Relaxed structures from a DFT study of these cases:
- the reaction InCl3* + PEt3(g) → InCl3(PEt3)* at a top In atom (originally bonded to 5 O) on bare bixbyite In2O3(111)
- the reaction InCl3(PEt3)* + 3 H* (on O) → In vacancy holding 3 H + InCl3(PEt3)(g) at a top In atom (originally bonded to 5 O) on bare bixbyite In2O3(111)
- the reaction In* + 3 HCl(g) + PEt3(g) → In vacancy holding 3 H + InCl3(PEt3)(g) at a top In atom (originally bonded to 5 O) on bare bixbyite In2O3(111)
- the etch reaction 1/2 In2O3(s) + 3 HCl(g) + PEt3(g) → InCl3(PEt3)(g) + 1.5 H2O(g) of bulk In2O3 (Ia-3)
- a top In atom (originally bonded to 5 O) carrying 3 Cl (the surface has 3 H on its O atoms) on bare bixbyite In2O3(111)
- a top In atom (originally bonded to 5 O) carrying 3 Cl and 1 PEt3 (the surface has 3 H on its O atoms) on bare bixbyite In2O3(111)

They can include metastable forms and reference structures, such as a clean host or a free molecule. Learned potentials proposed many of the starting structures, and made any amorphous part.

A slab (C6Cl3H18In48O72P), relaxed in r2SCAN+rVV10 with the first 40 atoms held:
148
Lattice="14.3236 0 0 -7.1618 12.4046 0 0 0 27.5" pbc="T T F"
O -0.072 6.263 6
O 1.769 9.211 6
O -1.705 9.331 6
O 3.417 6.011 6.369
O -3.668 6.436 6.37
O 0.243 12.359 6.369
O 10.505 0.03 6.508
O 8.788 2.981 6.468
O 1.933 3.287 6.508
O 5.347 3.3 6.468
O 7.343 6.12 6.468
O 9.039 9.083 6.508
In -0.003 8.268 6.784
In 6.966 1.944 6.857
In 9.152 5.06 6.857
In 5.36 5.396 6.857
In -1.804 5.543 6.966
In 3.259 8.071 6.965
In -1.463 11.191 6.966
In 10.611 2.016 7.104
In 3.6 2.203 7.105
In 1.517 5.307 7.093
In 7.267 8.181 7.105
In -3.327 8.433 7.094
In 1.802 11.065 7.093
In 0.326 2.225 7.333
In -5.4 11.005 7.333
In 5.066 11.575 7.333
O 1.904 0.682 7.372
O 12.775 1.308 7.37
O 6.798 10.41 7.373
O 5.116 0.781 7.595
O 11.085 4.04 7.595
O 5.277 7.579 7.595
O -0.346 4.232 7.854
O 3.665 9.989 7.854
O -3.326 10.585 7.854
O 1.596 7.308 8.069
O -1.633 7.364 8.07
O 0.03 10.133 8.069
O 7.245 2.174 8.95
O 8.781 5.152 8.947
O 5.437 5.062 8.973
O 10.525 1.804 9.223
O 3.484 2.385 9.243
O 7.478 8.206 9.236
O 1.965 4.841 9.401
O -3.916 8.294 9.354
O 1.967 11.623 9.37
O 0.301 1.986 9.462
O -5.593 11.151 9.47
O 5.279 11.675 9.476
In 10.526 3.99 9.737
In 2.054 0.842 9.788
In 5.373 1.322 9.79
In 12.577 1.361 9.827
In 5.585 7.116 9.765
In 6.853 10.216 9.836
In 0.005 4.135 9.962
In 7.14 4.13 9.976
In -3.575 10.333 9.951
In 3.568 10.328 9.983
In 1.75 6.893 10.105
In -2.048 7.435 10.118
In 0.281 10.442 10.122
In 8.727 1.134 10.169
In 8.967 6.974 10.165
In 3.829 4.235 10.32
O -0.291 6.269 10.454
O 1.859 8.984 10.505
O -1.594 9.548 10.505
O -1.941 3.4 10.571
O 5.178 9.028 10.596
O -3.243 12.387 10.592
O 10.821 5.872 10.697
O 6.835 0.048 10.761
O 3.792 6.448 10.757
O 5.57 3.099 11.024
O 8.886 3.233 10.958
O 7.101 6.082 11.004
O 1.629 0.966 11.843
O 12.714 0.968 11.885
O 7.143 10.539 11.888
O 0.282 4.039 12.088
O -3.852 10.126 12.059
O 3.47 10.679 12.111
O 9.117 0.719 12.284
O 9.216 7.528 12.33
H 6.446 2.591 12.442
O 3.167 4.243 12.433
O -1.933 7.521 12.413
In -0.361 6.037 12.595
O 1.481 6.992 12.64
In 2.054 9.116 12.644
O 0.271 10.222 12.601
In -1.84 9.599 12.67
In -3.9 12.214 12.727
In 10.726 6.086 12.829
In 7.185 0.025 12.874
In -1.541 2.97 12.858
In 3.565 6.264 12.868
In 5.346 9.597 12.861
In 11.06 0.189 13.004
In 1.751 2.784 12.961
In 9.027 2.902 13.031
In 8.647 9.502 13.03
In 14.303 0.014 13.117
In 7.424 6.415 13.067
O 6.969 2.208 13.201
H 5.486 4.637 13.334
O -1.957 4.981 13.461
O 8.974 4.992 13.467
O 3.785 8.248 13.454
H 4.239 2.185 13.555
O 10.913 2.257 13.625
O 5.509 5.573 13.585
O 6.941 8.363 13.637
O -1.911 11.663 13.559
O 3.459 1.676 13.82
O -5.466 11.398 13.938
O 5.399 11.459 13.95
O 0.068 2.004 13.958
Cl -2.974 9.152 15.005
H 5.862 2.434 15.305
Cl 0.611 12.313 15.356
H 1.868 0.664 15.658
In -1.81 11.415 15.681
H 3.464 2.818 15.925
H 5.673 3.97 16.142
C 5.598 2.888 16.262
H -5.039 10.726 16.559
C 2.084 0.484 16.713
C 4.182 2.513 16.687
P 3.87 0.73 16.942
H 7.702 11.408 16.88
H 6.344 2.575 16.992
C -5.563 11.502 17.12
H 1.59 1.272 17.293
H 3.901 2.999 17.628
Cl -0.988 10.187 17.567
H -5.434 11.318 18.188
H 6.358 0.485 18.641
C 4.185 0.412 18.714
H -3.052 11.738 18.863
C 5.535 0.92 19.21
H 5.603 2.007 19.151
H 3.361 0.884 19.259
H 5.674 0.634 20.253
